Simulation summary

Q: What does Boltzmann equation in r2SCAN+U give for O3-NaCrO2 (space group R-3m) (remark: without scattering by spins)?
A: The lattice thermal conductivity anisotropy κ_max/κ_min at room temperature (r2SCAN+U, BTE) is 2.86, the lowest directional κ_L at room temperature (r²SCAN+U) is 11 W m⁻¹ K⁻¹ and the κ_l,avg (300 K, phonon BTE, r2SCAN+U) is 24.66 W m⁻¹ K⁻¹.

Task: estimate the Boltzmann equation in r2SCAN+U result for Li2NiO2F (space group C2/m) (remark: without scattering by spins).
Answer: lattice thermal conductivity anisotropy κ_max/κ_min at room temperature (r2SCAN+U, BTE) 5.23, r2SCAN+U BTE phonon thermal conductivity κ_ph in the direction of poorest heat conduction at room temperature 2.67 W m⁻¹ K⁻¹, κ_l,avg (300 K, phonon BTE, r2SCAN+U) 8.16 W m⁻¹ K⁻¹ and r2SCAN+U direction-averaged lattice thermal conductivity κ_L for 50 nm grains at room temperature 6.4 W m⁻¹ K⁻¹

Q: What does Boltzmann equation in r2SCAN+U give for CoAs2O6 (space group No. 162) (remark: without scattering by spins)?
A: The lattice thermal conductivity anisotropy κ_max/κ_min at room temperature (r2SCAN+U, BTE) is 1.92, the r2SCAN+U BTE phonon thermal conductivity κ_ph in the direction of poorest heat conduction at room temperature is 12.40 W m⁻¹ K⁻¹, the κ_l,avg (300 K, phonon BTE, r2SCAN+U) is 20.00 W m⁻¹ K⁻¹ and the r2SCAN+U direction-averaged lattice thermal conductivity κ_L for 20 nm grains at room temperature is 6.91 W m⁻¹ K⁻¹.

Q: What does Boltzmann equation in r2SCAN+U give for Y2MoO5 (space group Pnma) (remark: without scattering by spins)?
A: The lattice thermal conductivity anisotropy κ_max/κ_min at room temperature (r2SCAN+U, BTE) is 1.38, the r2SCAN+U BTE phonon thermal conductivity κ_ph in the direction of poorest heat conduction at room temperature is 7.24 W m⁻¹ K⁻¹ and the average lattice thermal conductivity at room temperature (r2SCAN+U) is 8.26 W m⁻¹ K⁻¹.

Q: What does Boltzmann equation in r2SCAN+U give for CaLaFeSnO6 (space group No. 7) (remark: without scattering by spins)?
A: The lattice thermal conductivity anisotropy κ_max/κ_min at room temperature (r2SCAN+U, BTE) is 1.15, the lowest directional κ_L at room temperature (r²SCAN+U) is 3.50 W m⁻¹ K⁻¹ and the κ_l,avg (300 K, phonon BTE, r2SCAN+U) is 3.81 W m⁻¹ K⁻¹.

Q: What does Boltzmann equation in r2SCAN+U give for Mn2VO5 (space group No. 15) (remark: without scattering by spins)?
A: The lattice thermal conductivity anisotropy κ_max/κ_min at room temperature (r2SCAN+U, BTE) is 1.84, the r2SCAN+U BTE phonon thermal conductivity κ_ph in the direction of poorest heat conduction at room temperature is 2.60 W m⁻¹ K⁻¹ and the average lattice thermal conductivity at room temperature (r2SCAN+U) is 3.57 W m⁻¹ K⁻¹.

Task: estimate the Boltzmann equation in r2SCAN+U result for spinel nickel germanate (remark: without scattering by spins).
Answer: lattice thermal conductivity anisotropy κ_max/κ_min at room temperature (r2SCAN+U, BTE) 1.00, r2SCAN+U BTE phonon thermal conductivity κ_ph in the direction of poorest heat conduction at room temperature 37.18 W m⁻¹ K⁻¹ and average lattice thermal conductivity at room temperature (r2SCAN+U) 37.2 W m⁻¹ K⁻¹

Q: What does Boltzmann equation in r2SCAN+U give for Ca2TaMoO6 (space group No. 11) (remark: without scattering by spins)?
A: The lattice thermal conductivity anisotropy κ_max/κ_min at room temperature (r2SCAN+U, BTE) is 1.07, the r2SCAN+U BTE phonon thermal conductivity κ_ph in the direction of poorest heat conduction at room temperature is 5.21 W m⁻¹ K⁻¹ and the average lattice thermal conductivity at room temperature (r2SCAN+U) is 5.36 W m⁻¹ K⁻¹.